Simulation summary

formula, space group, system, functional, remark, result
Al-doped polar orthorhombic Hf0.5Zr0.5O2 (Pca2₁) with Al on 6.25% of cation sites and charge-compensating vacancies on 1.56% of O sites, -, "(001)-oriented film at +1% epitaxial strain, biaxial, one Hf15Zr15Al2O63 special quasirandom structure, uniform switching through the Pbcm phase, oxygen ions passing through the cation planes", DFT (r2SCAN), not checked against measurements, "switching barrier 174.0 meV per formula unit; energy of the reversed state relative to the start, with the dopants left in place 10.6 meV per formula unit; spontaneous polarization (half the charge switched along c) 76.1 μC/cm²"
tungsten disilicide (WSi2), "I4/mmm, tetragonal", "Be impurity, element-rich limits at μi = μi(pure element) or where a vacancy formation energy reaches zero, other compounds neglected", PBEsol on r2SCAN geometries, the same calculation in r2SCAN missed its lab check; may not be converged with the cell's size; this route is in doubt, "equilibrium activation energy of diffusion by Si vacancies, from its most stable site (W-rich) 2.68 eV; equilibrium activation energy of diffusion by Si vacancies, from its most stable site (Si-rich) 3.35 eV"
Ge dangling bond (backed by two Si and one Ge) with added OH near the interface of SiO2 on relaxed Si0.5Ge0.5(001), -, "z = 1.4 Å into Si0.5Ge0.5, with z = 0 at interface 1", HISS, "one site in one model; the site was built around H, so may be tight; a lower structure may be missing; its depth differs with its charge; not checked against measurements", "passivation reaction energy (negative if exothermic) exchanging atoms with O2 molecules and H2 molecules (Fermi level at mid-gap of Si0.5Ge0.5) -3.27 eV; passivation reaction energy (negative if exothermic) from H2O, releasing 1/2 H2 (Fermi level at mid-gap of Si0.5Ge0.5) -0.51 eV"
the gas-phase dissociation InCp3⁺ → InCp2 + Cp⁺, -, -, ωB97M-V//ωB97X-D3(BJ), not checked against measurements, dissociation energy at 0 K 3.01 eV
α-cristobalite SiO2(101) with 4.9 Q3 silanols (single Si-OH) per nm², -, "reaction O-Mo(NtBu)2(NMe2)* + H2O → O-Mo(NtBu)(NHtBu)(NMe2)(OH)* (addition across a double bond; following O-H* + Mo(NtBu)2(NMe2)2 → O-Mo(NtBu)2(NMe2)* + HNMe2; the grafted Mo is bonded to one O of the surface), surface cell area 1.63 nm²", RPBE//r2SCAN+rVV10, not checked against measurements, "adsorption energy before reaction (negative if bound) -0.24 eV; reaction energy (from the separated reactants to the product) 0.09 eV; reaction energy (from the separated reactants to the product, at the best site found) 0.08 eV"
amorphous InGaZnO4 surface model (OH coverage = 6.9 nm⁻²), -, "band of the Ga-F stretch of F bonded to Ga and W (mixed with the Zn-O stretch of OH bonded to two Zn; one mode per cell) at the reacting site before the step O-H* + O-WF5* → (O)2WF4* + HF (earlier: WF6 binds at O-H and loses F as HF), 1.2 nm² supercell", rev-vdW-DF2, "one small patch, and a learned potential made the glass", mean length of the stretching bonds 1.968 Å
H2* → 2 H* on aluminum/scandium-terminated Al3Sc(111) precovered with 4.3 N(CH3)2* per square nanometre, -, 1.16 nm² surface supercell, r2SCAN+rVV10//rev-vdW-DF2, the same calculation in rev-vdW-DF2 missed its lab check on clean surfaces' barriers; it binds differently on the clean surface, "energy of the transition state less that on the clean surface, both relative to the gas 0.02 eV"
hydrogen-terminated silicon (110) with one Si-H bond per top-layer atom, -, "etch step Cl2(g) → Cl (held as an anion, near the surface but with no covalent bond to it) + Cl (on the site's neighbour Si), with the surface's Si-Si parted, and Si-H formed (the first reaction of Cl2 near the Si-Si chain bond of (*Si)(*SiH)2SiH), 1.25 nm² supercell", transition-state theory on rev-vdW-DF2//r2SCAN+rVV10, r2SCAN+rVV10 missed its lab check on barriers; a lower path may exist; another bond may react more easily; the path was followed in a higher electronic state, "log10 of the rate of crossing the barrier in s⁻¹ (from the gas at 1 Torr, per free site, 25 °C) -4.1; log10 of the rate of crossing the barrier in s⁻¹ (from the gas at 1 Torr, per free site, 250 °C) -0.8; log10 of the rate of crossing the barrier in s⁻¹ (from the gas at 1 Torr, per free site, 600 °C) 1.1; log10 of the rate constant of crossing the barrier in s⁻¹ (from the adsorbed state, 25 °C) 2.4; log10 of the rate constant of crossing the barrier in s⁻¹ (from the adsorbed state, 250 °C) 6.9"